Simulation summary

| Crystal | Functional | Remark | CBM offset [eV] |
|---|---|---|---|
| Ga<sub>3</sub>InAs<sub>4</sub> strained by +0.2% and capped with GaInPAs, anion layer first | HSE06 with PBE spin-orbit shift and PBE potential alignment | positive if it keeps its carrier in the second material | 0.187 |
| AlGa<sub>2</sub>InAs<sub>4</sub>/Ga<sub>3</sub>InAs<sub>4</sub> (cation first, ε = +0.4% in Ga<sub>3</sub>InAs<sub>4</sub>) | PBE | positive if it keeps its carrier in the second material | 0.256 |
| cation-first Mg<sub>2</sub>Zn<sub>2</sub>Se<sub>3</sub>Te/In<sub>2</sub>PAs heterojunction with As–Be pairs at −0.3% substrate strain | LDA | positive if it keeps its carrier in the second material | 0.367 |